Calculations on CO2 in Pa-3 (ε = +3% along [110], all other strain components zero) with HLE17 yield a theoretical minimum direct energy gap of 8.415 eV.

With MS-B86bl, we obtain for MnRhNiGa in Pmmm a magnetic moment of 1.2 Bohr magnetons per atom.

Calculations on NbFeAs in P-62m with PBEsol+DMFT (remark: not the ground state) yield a largest paramagnetic-state d-shell local moment at long times of 0.613 Bohr magnetons, a maximum equal-time d-shell moment of 1.845 Bohr magnetons and an effective mass enhancement of 1.723.

Calculations on Sc4Ag2ZnAl in R-3m with PET-OMat-S (machine-learned potential) yield a bulk elastic modulus of 76 GPa.

With PET-OMat-S (machine-learned potential), we obtain for Hf3PdO in Cmcm a V/N of 17 Å^3/atom.

With r²SCAN, we obtain for IrRhZnAl in P-43m a density of electronic states g(E) within roughly 0.4 eV on either side of the Fermi level of 0.274 states/eV per atom and an energy difference ΔE with respect to the F-43m ordered configuration of -6.069 meV per atom.

Calculations on Co5Pt6 in Immm with PBEsol yield a bulk elastic modulus of 217 GPa.

With HSE06, we obtain for Rb2CaSe2O8 in R-3m ((0001) biaxial strain, ε = -1.5%) a V/N of 16 Å^3/atom.